Calculated properties

According to r2SCAN+rVV10, KBi (space group P4/mmm, tetragonal) has a formation energy of -0.44 eV/atom.
According to r2SCAN+rVV10, averaged at 300 K, In2TeSe2 (space group I41md) has a mean hole mass of 2.00 mₑ.
At the r2SCAN+rVV10 level, Tl2IBr (space group Amm2) shows a calculated band gap of 2.17 eV.
According to r2SCAN+U, Tl2NiMnO6 (space group R3, rhombohedral) (remark: the magnetic order is undecided) has a net magnetic moment of 0.10 μB/atom.
According to DFT (PBEsol), TlIn(OH)4 (space group C2, monoclinic) has a density of 5.55 g/cm³.
According to DFT (PBE), Sc4RuCu (space group I422, tetragonal) has a formation energy of -0.29 eV/atom.
At the r2SCAN+rVV10 level, BiSb3O6 (space group R-3m, rhombohedral) shows a formation energy of -1.42 eV/atom.
At the r2SCAN meta-GGA level, CaMgN (space group R3m, rhombohedral) shows a formation energy of -0.71 eV/atom.
According to derived from r2SCAN and from harmonic phonons (PBEsol), Cr2UO6 (space group P-31m, trigonal) has a harmonic heat capacity per volume at 298 K by PBEsol of 2.88 MJ/(m³·K).
According to DFT (PBE), HfTaPt6 (space group Pmm2) has a formation energy of -0.85 eV/atom.
At the r2SCAN meta-GGA level, TiAsTe (space group Immm, orthorhombic) shows a phonon-limited resistivity at 300 K of 51.5 μΩ cm.
At the r2SCAN+rVV10 level, KSeCN (space group P-1) shows a static dielectric constant of 4.7.
According to anisotropic Eliashberg theory in PBEsol, CaPtH2 (space group P4/mmm) has a superconducting temperature by anisotropic Eliashberg theory of 0.8 K.
Experimentally, PbCl2 (orthorhombic, Pnma) has a band gap of 4.86 eV (5 K, from n=1 and n=2 excitons, assumed hydrogenic, exciton series). According to HSE06 hybrid DFT, plumbous chloride (PbCl2) (space group Fm-3m, cubic) has a calculated least direct gap of 5.07 eV.
In experiments on ZrO2 (baddeleyite, P21/c), the formation enthalpy is -1097.5 kJ/mol (298.15 K). According to r2SCAN meta-GGA, ZrO2 (space group Pnma) has a formation energy of -3.72 eV/atom.
According to r2SCAN meta-GGA, Sr4CoTaO8 (space group Cmmm, orthorhombic) has a static dielectric constant of 15.8.